Computed values

Task: estimate the PBE+D3(BJ) result for epsilon-indium(II) selenide in P-6m2 (biaxially strained by +2% in the (0001) plane, cell otherwise fixed).
Answer: softest optical mode frequency at q = 0 (negative if unstable) 18.36 1/cm